{"formula": "CHNH2(ads) → CHNH(ads) + H(ads) on NiAl(110) with mixed Al/Ni termination", "xc": "rev-vdW-DF2", "N-H distance in the transition state (breaking bond) [Å]": 1.46, "magnitude of the transition state's imaginary frequency (rigid slab) [cm-1]": 1151, "net Bader charge on the adsorbate in the transition state [e]": -1.13, "zero-point correction to the forward barrier [eV]": -0.23}
{"formula": "an SnS-type monolayer of SnSe", "case": "at +1% biaxial strain, in a form with no polar shift, on the polar form's lattice", "xc": "LDA", "remark": "not checked against measurements", "energy relative to the polar form [meV per 4-atom cell]": 1.04}
{"formula": "reaction Cu(hfac)2* → Cu(CF3C(O)CC(CF3)O)(hfac)* + H* on Al-terminated θ-CuAl2(001) precovered with 15.9 Al per nm²", "case": "1.83 nm² cell, hfac: hexafluoroacetylacetonate", "xc": "harmonic transition-state theory on r2SCAN+rVV10//rev-vdW-DF2", "remark": "the same calculation in rev-vdW-DF2 missed its lab check on clean surfaces' barriers; it may split as it lands; only an estimate, as no saddle converged; may be too fast, as any rise to the separated fragments isn't counted", "log10 of the forward rate constant in s⁻¹ (200 °C)": -10.5, "log10 of the forward rate constant in s⁻¹ (300 °C)": -6.3, "log10 of the forward rate constant in s⁻¹ (400 °C)": -3.4}
{"formula": "clean (110) surface of rutile-phase SnO2 following HCl adsorption to a coverage of 2.3 molecules/nm²", "case": "cell area 1.29 nm²", "xc": "rev-vdW-DF2//r2SCAN+rVV10", "remark": "sensitive to the slab's thickness", "shift of the vacuum level from the unmodified surface (against the potential deep in the slab) [eV]": 0.03}